Simulation summary

## SnO2 [No. 137]
optB86b-vdW results
density: 7.20 g/cm³
measured: SnO2 (P42/mnm): density 6.95 g/cm³ (298 K)

## HBr phase III [Cmc21]
optB86b-vdW results
density: 3.08 g/cm³
energy above competing phases: -96 meV/atom
measured: HBr (cubic, Fm-3m): density 2.78 g/cm³ (100 K)

## monoclinic ferroelectric Sn2P2S6
r2SCAN+rVV10 results
density: 3.50 g/cm³
energy above competing phases: -26 meV/atom
cohesive energy: 3.68 eV/atom
measured: density 3.54 g/cm³ (298 K)

## LiNiFe2O4 [No. 119]
r2SCAN meta-GGA results
density: 5.55 g/cm³
cohesive energy: 4.93 eV/atom
states at Fermi level: 0.215 per eV per atom

## P4O7 [No. 2]
r2SCAN+D4 results
density: 2.51 g/cm³
energy above competing phases: 124 meV/atom

## KSbO [No. 11]
vdW-DF3-opt2 results
density: 4.07 g/cm³
energy above competing phases: 114 meV/atom
states at Fermi level: 0.01 per eV per atom

## PbNi3O6 [P-1]
r2SCAN+U results
density: 6.76 g/cm³
energy above competing phases: 180 meV/atom

## Sc2Hf5O13 [No. 1]
DFT (PBE) results
density: 7.21 g/cm³
energy above competing phases: 53 meV/atom
cohesive energy: 7.48 eV/atom